Computed values

low cristobalite (silica), (001) surface, d_slab = 15.8 Å | HSE06@PBE | electron affinity 3.76 eV; vs lab value: SiO2 (amorphous): electron affinity 0.9 eV (300 K, approximate)